bare Ir(111), N atom (bonded to H and 2 C, and to Ir of the surface) of intact adsorbed HNEt2, coverage 0.98 per nm²
functional: RPBE ΔSCF on r2SCAN+rVV10 geometries
remark: not checked against measurements
core-level N 1s binding-energy shift (relative to N bonded to H and 2 C in gaseous HNEt2, after adding the adsorbate-free surface's work function): 0.62 eV

(101)-oriented α-cristobalite SiO2 with surface concentrations of 2.4 × 10¹⁴ OSi(CH3)3/cm² and 2.4 × 10¹⁴ OH/cm², N atom (in a molecule with no bond to the surface; bonded to C and N; accepting an H bond from O) of intact adsorbed 1,2,4-triazole, at a coverage of 0.61/nm²
functional: PBEsol ΔSCF on r2SCAN+rVV10 geometries
remark: not checked against measurements; one of several forms of this termination
core-level N 1s binding-energy shift (relative to N bonded to C and N in gaseous triazole): -0.93 eV